## vacuum-separated ZrO2 (101) slab containing 6 cation planes and constructed from the tetragonal structure (space group P42/nmc), orientation referred to a 3.6 × 3.6 × 5.2 Å cell, 1×2 in-plane repeat, clean slab, 2 Al replacing Zr and 1 O vacancy per 91 Å² lateral cell, dopants in the second cation plane
PBEsol on r2SCAN+rVV10 geometries results
remark: the same calculation in r2SCAN+rVV10 missed its lab check; includes a move of the O vacancy to the surface
segregation energy from the film's middle (negative if favorable): -0.459 eV per Al

## free-standing (001) slab of antipolar orthorhombic (Pbca) HfO2 with 6 cation layers, Al in the cation layer nearest the surface, 2 Al-for-Hf substitution and 1 missing O per 52 Å² cell, nothing adsorbed, axes of the 10.0 × 5.2 × 5.0 Å cell
LDA on r2SCAN+rVV10 geometries results
remark: the same calculation in r2SCAN+rVV10 missed its lab check; the doped film is only metastable with the dopants in the middle
segregation energy from the film's middle (negative if favorable): -1.421 eV per Al